First-principles data

Within scalar-relativistic r2SCAN, a neutral H atom interacting with a neutral Rh atom in vacuum (lowest electronic state found, relative to the separate atoms) (remark: not checked against measurements) is found to have an interaction energy at a separation of 0.25 Å of 591.9 eV, an interaction energy at a separation of 0.3 Å of 407.1 eV, an interaction energy at a separation of 0.35 Å of 286.9 eV, an interaction energy at a separation of 0.4 Å of 204.4 eV, an interaction energy at a separation of 0.45 Å of 146.8 eV and an interaction energy at a separation of 0.5 Å of 106.2 eV.